Computed values

Compound	Symmetry	Case	Method	Remark	Result
wurtzite GaN	P63mc	Ti migration by the interstitial mechanism, path: the lowest for long-range travel within one plane, charge +3	PBEsol	the supercell may bias an open shell's anisotropy; not checked against measurements	lowest principal value of the saddle's elastic dipole less the ground state's orientation average (positive if it expands the crystal) -3.1 eV; middle principal value of the saddle's elastic dipole less the ground state's orientation average (positive if it expands the crystal) 7.6 eV; highest principal value of the saddle's elastic dipole less the ground state's orientation average (positive if it expands the crystal) 11.7 eV
amorphous TiO2 with 4.1 OH per nm²	-	reaction SiMe2(NMe2)2 → SiMe2(NMe2)* + NMe2* (SiMe2(NMe2)2 = bis(dimethylamino)dimethylsilane), 1.46 nm² cell	HSE06-D3(BJ)//r²SCAN+rVV10	not checked against measurements; one patch of a glass that a learned potential made	reaction energy (from the separated reactants to the adsorbed products, with the surface annealed) -1.61 eV
aqueous conversion of [Mg(C3H2O4)(H2O)4] (octahedral, singlet, ligand bound by 2 carboxyl O) to [Mg(C3H2O4)(H2O)3] (trigonal bipyramidal, singlet, ligand bound by 2 carboxyl O)	-	balanced by liquid water; ligand, in any protonation state: malonate	PBE0-D3(BJ)/SMD//B3LYP-D4 with no outer waters	not checked against measurements	standard Gibbs energy change at 25 °C 6.7 kJ/mol
gas-phase ion-pair dissociation e⁻ + WF<sub>2</sub>Cl<sub>3</sub> → WF<sub>2</sub>Cl<sub>2</sub>⁺ + Cl⁻ + e⁻	-	-	r²SCAN-D4//ωB97X-D3(BJ)	not checked against measurements	thermochemical threshold energy at 0 K 8.03 eV
amorphous multicomponent oxide with In, Ga and Zn cations in a mole ratio of 2:1:2	-	O atom (bonded to 3 In and 1 Zn; 3.04 Å from the defect) at interstitial H (charge -1; as a hydroxyl; nearest metals In at 2.6 Å, Zn at 2.7 Å, In at 2.7 Å, In at 2.7 Å and In at 2.8 Å)	r2SCAN	such values missed their lab check; a learned potential made the glass; it may ionize in a larger cell; metals trap two of the electrons, and in HSE06 such forms are almost never as stable as charge +1; includes a lasting rearrangement of the glass	quadrupole coupling C_Q of ¹⁷O 0.74 MHz; field-gradient asymmetry η 0.36
conversion of the adsorbed amidinate complex Al(Me-amd)I2 to surface-bound Al(Me-amd)I and I species on CoAl(110) terminated by a mixed aluminum–cobalt layer	-	Me-amd: N,N'-dimethylacetamidinate	harmonic transition-state theory on rev-vdW-DF2	this method missed its lab check on barriers	log10 of the reaction probability per collision from the gas (300 °C) 0.0
otherwise H-passivated Ge(110) surface	-	reaction SiH2I2(g) → SiH2I* + I* (dissociative adsorption) at two bonded surface atoms (bare Ge and bare Ge), surface cell area 1.36 nm²	HSE06-D3(BJ)//r²SCAN+rVV10 with a ωB97M-V cluster correction	r2SCAN+rVV10 missed its lab check on barriers	activation barrier (from the adsorbed state) 0.24 eV; transition-state energy (relative to the separated reactants) -0.48 eV; reverse barrier 1.88 eV; overall barrier (largest rise from any state to a later one) 0.24 eV
gas-phase reaction Ta(NtBu)(NMe2)3 + H2 → Ta(NtBu)H(NMe2)2 + HNMe2	-	-	CCSD(T)//PBE0-D3(BJ)	not checked against measurements	reaction enthalpy at 298 K 87.2 kJ/mol
gaseous MoF3Cl⁺	-	doublet, cation of: chlorotrifluoromolybdenum	ωB97X-D3(BJ)	-	zero-point energy 0.234 eV; lowest harmonic wavenumber 121 cm-1; highest harmonic wavenumber 838 cm-1
GaAs (F-43m) with Se on 6.25% of the As sites (1.4×10²¹ cm⁻³)	-	periodic array of neutral dopants, at the undoped r2SCAN lattice, no spin-orbit coupling	TASK on r²SCAN geometries	not checked against measurements	shift of the valence band edge on doping (aligned at the host's cores) -0.139 eV; spectral weight kept by the valence band edge 97 %; share of the valence band edge on Se 3.3 %; shift of the conduction band edge on doping (aligned at the host's cores) -0.178 eV; spectral weight kept by the conduction band edge 97 %; share of the conduction band edge on Se 3.3 %
bond scission of adsorbed CHCCHCO that gives CCCHCO* and H* on ruthenium (10-11)	-	-	optB88-vdW//rev-vdW-DF2	the same calculation in rev-vdW-DF2 missed its lab check	activation barrier from the adsorbed reactant 0.99 eV; energy of the transition state relative to the gas-phase reactant -3.99 eV
MoSi<sub>2</sub>	I4/mmm	C11b type	r2SCAN	-	Bader charge of Mo (on the site beside 10 Si) 0.10 e; Bader charge of Si (on the site beside 5 Si and 5 Mo) -0.05 e
NiSb<sub>2</sub>	Pnnm	r2SCAN-optimized geometry with lattice parameters c < a < b	HSE06 + Boltzmann transport with a constant mean free path	not checked against measurements	transverse orbital magnetoresistance Δρ/ρ (averaged over three axes, with field times mean free path at 100 T nm) 1.3 %; transverse orbital magnetoresistance Δρ/ρ (averaged over three axes, with field times mean free path at 1000 T nm) 41 %; longitudinal orbital magnetoresistance Δρ/ρ (averaged over three axes, with field times mean free path at 100 T nm) 0.61 %; longitudinal orbital magnetoresistance Δρ/ρ (averaged over three axes, with field times mean free path at 1000 T nm) 15 %
aqueous cleavage of the Si-O bond of Si(OH)-O at a corner of the cage Si4O6, whose other corners bear H (a cluster model of SiO2) by HF	-	with 3 extra explicit water molecules and 1 M etchant, via an associative route	B3LYP-D4/C-PCM	this method missed its lab check	Gibbs energy rise at 25 °C (between the two points that set ωB97M-V's barrier) 35.4 kJ/mol
amorphous multicomponent oxide with In, Ga and Zn cations in a mole ratio of 4:2:3	-	In atom (neighbours O at 2.03, 2.16, 2.28, 2.34 and 2.38 Å; H at 1.87 Å; nearest metal In at 3.17 Å; 1.87 Å from the defect) at interstitial H (charge -1; as H on metal; nearest metals In at 1.9 Å, In at 1.9 Å, Ga at 2.8 Å, Ga at 2.9 Å and In at 3.2 Å)	r2SCAN	such values missed their lab check, which had only other elements; a learned potential made the glass; usually not the lowest form at this charge; the sign means little, as η is near 1	quadrupole coupling C_Q of ¹¹⁵In -194 MHz; field-gradient asymmetry η 0.91
the reaction Ru(OH)* + H* → Ru* + H2O* on Al-terminated RuAl(100)	-	-	harmonic transition-state theory on rev-vdW-DF2	this method missed its lab check on barriers; a lower path, on which other bonds change too, may exist	log10 of the forward rate constant in s⁻¹ (200 °C, per site at unit coverages) -0.7; log10 of the forward rate constant in s⁻¹ (300 °C, per site at unit coverages) 1.5; log10 of the forward rate constant in s⁻¹ (400 °C, per site at unit coverages) 3.1; log10 of the backward rate constant in s⁻¹ (300 °C, per site at unit coverages) 7.5
m-HfO<sub>2</sub>	-	N<sub>O</sub>, 3-coordinate O site, mean O–Hf bond length 2.08 Å, spin-only moments 1 μB (charge +4) and 0 μB (charge +3), charge +3 in a higher-lying local minimum	DD-r²SCAN	it has rearranged away from the named sites; one charge is never the lowest (negative U); the host also self-traps holes; such values missed their lab check	vertical emission energy if radiative (hole capture at charge +3) 0.26 eV; vertical photoionization energy (hole release from charge +4) 3.96 eV
O-substituted wurtzite AlN (anion-site fraction 12.5%) with compensating cation vacancies (cation-site fraction 4.17%)	-	σ = 0, Al<sub>46</sub>N<sub>42</sub>O<sub>6</sub> cell, uniform +P → layered hexagonal → −P switching	LDA	not checked against measurements	switching barrier 160.6 meV per formula unit; energy of the reversed state relative to the start, with the dopants left in place 0.0 meV per formula unit
OSG (SiCOH) with two methyl groups per three Si atoms (modeled as Si<sub>27</sub>C<sub>18</sub>O<sub>45</sub>H<sub>54</sub>)	-	reaction Si-O + HBr → Si-Br + H-O of one molecule with one Si-O bond, attack at the Si of one SiO3C1 unit, 1.62 Å bond taken as typical, leaving O shared by 2 Si with a bridging angle of 150°	r²SCAN on r²SCAN+rVV10 geometries	the same calculation in r2SCAN+rVV10 missed its lab check on reaction energies; the glass is a bond-switching model	reaction energy (from the free gas and the empty glass, negative if favourable) 0.90 eV
Cl<sub>2</sub> adsorption complex on clean Mo(110)	-	coverage 0.89 per nm², reacted: split into 2 × Cl (on Mo), 1 Cl-Cl bond opened	RPBE	the same calculation in r2SCAN+rVV10 missed its lab check	reactive adsorption energy from the gas (negative if exothermic) -5.19 eV
InGaZnO4	P2/m	Al on Zn's site next to a vacancy of O, with its cations ordered, on the O site with 3 In + 1 Zn neighbours at a mean 2.12 Å, net spin 0 μB at charge +3 and 1 μB at charge +2	r2SCAN	one charge is never the lowest (negative U); the pair isn't bound at some charges	mass-weighted displacement ΔQ between the charge states (+3/+2) 3.40 amu^½ Å; largest displacement of an atom between the charge states (+3/+2) 0.17 Å
monoclinic ZrO<sub>2</sub>, space group P21/c, doped with cobalt (6.25% of cation sites) and containing 3.12% compensating oxygen vacancies	-	fully relaxed Zr<sub>30</sub>Co<sub>2</sub>O<sub>62</sub> supercell, one special quasi-random structure	r²SCAN+rVV10	not checked against measurements	Hill bulk modulus 182 GPa; Hill shear modulus 85 GPa
scission of surface-bound CCN into surface-bound CN and a carbon adatom on the Al/Ni termination of NiAl(110)	-	-	RPBE//rev-vdW-DF2	-	activation barrier from the adsorbed reactant 1.48 eV
gaseous GaH2Me⁺	-	doublet, cation of: dihydrido(methyl)gallium	ωB97X-D3(BJ)	-	Ga-H distance (center to ligand) 1.530 Å; Ga-C distance 2.337 Å; C-Ga-H angle 101 degrees; H-Ga-H angle 159 degrees